DFT results

cubic GePb in #216, with the lattice vectors of SnGe
functional: PBE
remark: without LO-TO splitting
highest Γ-point phonon frequency: 198 cm^-1

tetragonal Ta₂Si (ditantalum silicide) in #140, +2% equibiaxial strain in (100), other strain components zero
functional: MACE-MPA-0 (machine-learned potential)
remark: without LO-TO splitting
highest Γ-point phonon frequency: 335 cm^-1